First-principles data

| crystal | space group | functional | remark | mean distance from the Pb site to its first shell of neighbours [Å] |
|---|---|---|---|---|
| Pb2GeO4 | P2_1/c, no. 14 | DFT (r2SCAN) | - | 2.742 |
| Pb5C3Ge2 | P3m1, no. 156 | DFT (r2SCAN) | doubtful: a label or description may not fit the structure that was computed | 2.384 |